DFT results

compound & symmetry & case & method & result \\
\hline
c-Na$_{3}$SbS$_{4}$ & - & - & AM05 & mean high-frequency relative permittivity 4.717; long-wavelength refractive index n$_{∞}$ averaged over polarisation directions 2.172; birefringence (n$_{e}$ − n$_{o}$) 0.000 \\
orthorhombic ordered Zr$_{0.25}$Ti$_{1.75}$N & Amm2 & neutral Ti vacancy (VTi) (site 3 of 4), 24-atom host supercell & DFT-LDA & D(E) averaged from about 0.4 eV below to about 0.4 eV above E$_{F}$ 0.661 states/eV per atom \\